DFT results

Calculations on the O primary knock-on atom (PKA) in InGaZnO$_{4}$ (layered, Ga/Zn-ordered structure, axes b < a < c, bonded to 2 Ga and 2 Zn, 182-atom cell at 0 K, kicked about 3° off [-100], 58° from pointing at a bonded neighbour, on a line that passes 0.5 Å from the Ga atom 3.9 Å ahead, one trajectory after a recoil of 24.8 eV) with r2SCAN molecular dynamics yield a number of Ga lattice sites left unoccupied of 0.00, a number of In lattice sites left unoccupied of 0.00, a number of O lattice sites left unoccupied of 1, a number of Zn lattice sites left unoccupied of 0.00, a number of surviving interstitials, off-site atoms and antisites of 1 and a number of replacement atoms (excluding antisites) of 0.00.
With ωB97M-V/SMD//B3LYP-D4, we obtain for the silicon nitride wet-etch step in which water, aided by NH$_{3}$, cleaves the Si-N bond of the model cluster Si(NHSiH$_{3}$)(NH$_{2}$)$_{2}$-NH$_{2}$ in aqueous solution (plus 3 explicit H2O, etchant conc. 1 M, proceeding associatively) (remark: this method missed its lab check) an electronic energy of TS3 (Si-N bond cleavage) relative to the separated reactants of -66.5 kJ/mol and an electronic energy of the post-reactive complex measured from the reactants at infinite separation of -105.5 kJ/mol.
With rev-vdW-DF2, we obtain for the reaction NiCp(NO)* → Ni(Cp)* + NO* on Ni-terminated δ-Ni2Si(100) (axes b < a < c) precovered with 7.6 H per nm² (1.05 nm² cell) (remark: this method missed its lab check on clean surfaces' barriers; the layer rearranges into a higher form than its reference, and a lower one may exist) an activation energy (E$_{a}$) relative to the adsorbed reactant state of 0.56 eV, a transition-state energy referenced to the vapour-phase reactant of -1.79 eV and a change in transition-state energy from the clean surface, with both energies relative to the gas of 0.54 eV.
Calculations on the etch step *GaF3 + *O + HF(g) + H2O(g) → *GaF3-F + *O-H + H2O(g) (HF splitting its H-F bond over GaF3 and O, with H2O as the proton's relay) on fluorinated β-Ga$_{2}$O$_{3}$(010) with surface densities of 2.9 nm⁻² terminal F and 8.7 nm⁻² bridging F (1.37 nm² supercell) with RPBE//r2SCAN+rVV10 (remark: not checked against measurements; the product is barely a minimum; the surface is metastable, as it has a lower form) yield an energy of reaction from infinitely separated reactants to surface-bound products prior to desorption of -0.71 eV and a desorption energy E$_{des}$ of the volatile product of 0.41 eV.
Calculations on the reaction Al(CH3CH(CH2)CH3)Cl2* → Al(CH3CH(CH2)CH3)Cl* + Cl* on Al-terminated NiAl(100) with r2SCAN+rVV10//rev-vdW-DF2 (remark: the same calculation in rev-vdW-DF2 missed its lab check) yield an activation energy (E$_{a}$) relative to the adsorbed reactant state of 0.29 eV and a transition-state energy referenced to the vapour-phase reactant of -2.59 eV.
With B3LYP-D4/C-PCM, we obtain for the second transition state in the aqueous cleavage of the Si-Si bond of Si(OH)F-Si on an edge of a ten-atom cage cut from silicon and capped with H, as on a (100) face (a cluster model of silicon) by water (helped by H3PO4) (3 further explicit waters, etchant at 1 mol/L, associative path; at this point: Si-Si breaks) a distance between the central Si and the leaving Si of 3.552 Å and an imaginary-mode frequency ν$_{i}$ (magnitude) of 49 1/cm.
With r2SCAN on HSE06 geometries, we obtain for a substitutional palladium atom (Pd$_{C}$) in C (space group Fd$\bar{3}$m, #227) (charge 0, spin 1, about C3v symmetry, nucleus: Pd with 7 C at 1.85 to 2.50 Å, part of the defect and with the most spin) a Voronoi atomic spin population ρ of 0.487 electrons.
Calculations on an O atom (bonded to 2 Ga and 1 Zn; 2.72 Å from the defect) at interstitial H (charge -1; as a hydroxyl; nearest metals Zn at 2.4 Å, Ga at 2.4 Å, Ga at 2.6 Å, Ga at 2.8 Å and Zn at 3.1 Å) in a-InGaZnO (In:Ga:Zn = 1:3:6) with r2SCAN (remark: such values missed their lab check; a learned potential made the glass; metals trap two of the electrons, and in HSE06 such forms are almost never as stable as charge +1) yield a C_Q (e²qQ/h) of ¹⁷O of 4.97 MHz and a quadrupole asymmetry parameter η of 0.47.
With r2SCAN, we obtain for an O atom (bonded to 2 In and 2 Ga at 1.83 to 2.50 Å) in amorphous In-Ga-Zn oxide (In:Ga:Zn = 1:2:1) (defect-free, quenched sample 7) (remark: such values missed their lab check; a learned potential made the glass) a C_Q (e²qQ/h) of ¹⁷O of -3.33 MHz and a quadrupole asymmetry parameter η of 0.83.
With PBEsol on HSE06 geometries, we obtain for Al on Si's site next to N on O's site in HfSiO4 (space group I41/amd) (charge +1, spin 1/2, about C1 symmetry, nucleus: Al with 3 O at 1.69 to 1.71 Å and 1 N at 1.94 Å, part of the defect, 1.94 Å from the atom with the most spin) (remark: this charge is never the stable one; the isotropic part lacks core polarization) an isotropic component of the aluminum-27 hyperfine interaction of -17.6 MHz and a ²⁷Al anisotropic hyperfine constant b (A∥ = a + 2b) of 0.59 MHz.
Calculations on a pair made of substitutional titanium on the silicon site and substitutional carbon on the silicon site (Ti$_{Si}$–C$_{Si}$) in β-Si$_{3}$N$_{4}$ (spin magnetic moments of 0 and 1 μB in charge states -2 and -3, respectively, metastable in charge state -3) with r2SCAN (remark: the spin is unsure; this method missed its lab check) yield a transition level ε(2−/3−) measured from the VBM of 4.56 eV and a transition level ε(2−/3−) measured down from the CBM of 0.43 eV.
Calculations on the dissociation of adsorbed SiH$_{2}$I$_{2}$ into adsorbed SiHI$_{2}$ and H on the Si-terminated (111) surface of C54-phase TiSi$_{2}$ with 8.8 preadsorbed Si atoms per nm² (1.36 nm² surface supercell) with optB88-vdW//rev-vdW-DF2 (remark: not checked against measurements) yield a ΔE$_{r}$ (each adsorbed species calculated separately) of -0.57 eV.
Calculations on a Zn atom (bonded to 3 O; 1.88 Å from the defect) at an O vacancy (charge +2; the missing O was bonded to 4 Zn; nearest metals Zn at 1.5 Å, Zn at 1.9 Å, Zn at 2.8 Å, Zn at 2.9 Å and Zn at 3.0 Å) in a-InZnO (In:Zn = 1:3) with r2SCAN (remark: such values missed their lab check; a learned potential made the glass; includes a lasting rearrangement of the glass) yield a ⁶⁷Zn NQCC (C_Q) of 46.2 MHz and a quadrupole asymmetry parameter η of 0.45.
With LAK on r2SCAN geometries, we obtain for an O atom (bonded to 2 Ga and 1 Zn; 2.82 Å from the defect) at an O vacancy holding one H (charge +1; as H on metal; the missing O was bonded to 2 Ga and 2 Zn; nearest metals Zn at 1.9 Å, Ga at 1.9 Å, Zn at 2.4 Å, Ga at 2.4 Å and Zn at 3.4 Å) in a-GaZnO (Ga:Zn = 2:1) (remark: such values missed their lab check; a learned potential made the glass) a C_Q (e²qQ/h) of ¹⁷O of 4.94 MHz.
Calculations on a pair made of substitutional silicon on the aluminum site and substitutional germanium on the aluminum site (Si$_{Al}$–Ge$_{Al}$) in wurtzite AlN (space group P6$_{3}$mc, #186) (charge -2, atom: N with 1 Si at 1.65 Å and 2 Al at 1.82 to 1.83 Å, 1.7 Å from the defect) with r2SCAN yield a ground-state q$_{Bader}$(N) of -2.34 e and a defect-induced change in the Bader charge on nitrogen of 0.07 e.
With r2SCAN+rVV10//rev-vdW-DF2, we obtain for the reaction Ir(C2H4)* → Ir* + C2H4* on Ir(111) precovered with 5.8 N per nm² (1.03 nm² cell) (remark: the same calculation in rev-vdW-DF2 missed its lab check on clean surfaces' barriers; the surface itself rearranges; only an estimate, as no saddle converged) an activation energy (E$_{a}$) relative to the adsorbed reactant state of 2.17 eV and a reverse activation energy relative to the separately adsorbed products of 1.62 eV.
With PBEsol on HSE06 geometries, we obtain for a pair made of the sodium interstitial and substitutional boron on the silicon site (Na$_{i}$–B$_{Si}$) in α-quartz SiO$_{2}$ (charge +1, spin 1/2, about C1 symmetry, nucleus: Si with 4 O at 1.61 to 1.62 Å, 3.82 Å from the atom with the most spin) (remark: not fully relaxed) a Voronoi atomic spin population ρ of 0.001 electrons.
Calculations on an ordered monolayer of the thiol C12H23F3S (R-SH → RS* + ½ H2, R = 12,12,12-trifluorododecyl) on clean Ag(111) single-crystal surface (3.97 × 10¹⁴ molecules/cm², 2 per cell) with rev-vdW-DF2 (remark: not checked against measurements; without the metal adatoms that real thiolates bind) yield an average reaction energy per adsorbate (uncoated surface and gas as reference, negative = favourable) of -1.67 eV and a SAM formation energy per area vs the unfunctionalized surface and gas-phase precursor (favorable when negative) of -6.6 eV/nm².
With r2SCAN, we obtain for CdTe (F-43m) with Cl on 6.25% of the Te sites (9.0×10²⁰ cm⁻³) (periodic array of neutral dopants, at the undoped r2SCAN+rVV10 lattice, no spin-orbit coupling) (remark: the same calculation in HSE06 missed its lab check) a theoretical bandgap shift of the undoped host with the same number of added electrons and a uniform compensating background of -0.020 eV.
With LDA, we obtain for monolayer α-In$_{2}$Se$_{3}$-type GaInTe$_{3}$ whose planes run Te, Ga, Te, In, Te from the bottom (polar initial geometry, 4-coordinated metal lower and 6-coordinated metal upper, then relaxed) (remark: not checked against measurements) a unit cell length a of 4.168 Å, a thickness between the outermost atomic planes of 7.01 Å, a height of the central anion above the average metal height of 0.370 Å, an out-of-plane polarization P_2D (positive upward) of -8.16 pC/m and an electrostatic potential step ΔV (upper minus lower vacuum) of -0.921 V.
With r2SCAN, we obtain for vacancy-mediated migration of manganese in TiB$_{2}$ (space group P6/mmm, #191) (substitutional on the Ti site, paired with V_Ti) (remark: this method missed its lab check; may not be converged with the cell's size) an extrinsic diffusion activation energy (fixed vacancy concentration) of 5.48 eV.
Calculations on substitutional iridium on the aluminum site (Ir$_{Al}$) in YAG (Y$_{3}$Al$_{5}$O$_{12}$) (space group Ia$\bar{3}$d, #230) (Wyckoff 16a site, 6-fold coordinated by O, mean neighbour distance 1.92 Å) with HSE06 yield a zero-phonon line (ZPL) for electron capture at q = +1 of 3.68 eV, a reorganization energy for electron capture by the q = +1 defect of 0.92 eV, an average phonon energy ⟨ħω⟩ for electron trapping at a defect of charge +1 of 84 meV, a HR factor S, lower limit (e⁻ capture, charge state +1) of 10.9, a classical barrier for nonradiative electron capture in the +1 charge state of 2.08 eV and a peak emission energy E$_{em}$ for electron capture at charge +1 (if radiative) of 2.77 eV.
With r2SCAN ΔSCF on r2SCAN+rVV10 geometries, we obtain for an O atom (bonded to H and C, and to Hf of the surface; donating an H bond to O) of intact adsorbed hexafluoroacetylacetone (enol) on amorphous HfO2 with 6.7 F per nm² (coverage 0.84 per nm²) (remark: its lab check passed, but had no case like this; one small patch, and a learned potential made the glass; the surface is metastable, as it has a lower form; a bond of the surface opens) an O 1s binding energy (referenced to the vacuum level of the adsorbate-free surface, calibrated to one measured line) of 539.65 eV, an O 1s relative binding energy (substrate line set to zero) of 4.02 eV, an O 1s XPS shift due to initial-state effects, measured from the substrate's own peak of 2.66 eV and a final-state contribution to the O 1s core-level shift relative to the substrate peak of 1.36 eV.
With r2SCAN on r2SCAN+rVV10 geometries, we obtain for an O atom (bonded to Mo) of intact adsorbed MoO2Cl2 on bare Pt(111) (coverage 0.94 per nm²) (remark: partly dissociated, with a bond stretched by over 18%) a ground-state partial charge on O from Bader analysis of -0.74 e, a final-state Bader charge of O, including the core-hole charge of -0.56 e and a core-hole-induced increase in the adsorbate's Bader electron count (overestimates CT) of 0.87.